Simulation summary

When K2VBr6 [Fm-3m] is calculated with BEEF-vdW, the density of states within about 0.2 eV of the Fermi energy is 0.724 states/eV per atom, the spin polarization near the Fermi level is 99.99 % and the largest single-site spin moment (m_max) is 1.131 Bohr magnetons.
When a (100) slab of MgAgZn2 [I-4m2] (6.1 Å film) is calculated with DFT-LDA, the density of states within about 0.2 eV of the Fermi energy is 0.404 states/eV per atom.
We ran DFT-LDA on a (110) slab of MoCr [Pm-3m] (8.4 Å film) and found that its density of states within about 0.2 eV of the Fermi energy is 1.166 states/eV per atom.
We ran vdW-DF-cx on a two-dimensional structure of Lu2PbCl2 [R-3m] (3 layers) and found that its density of states within about 0.2 eV of the Fermi energy is 0.202 states/eV per atom.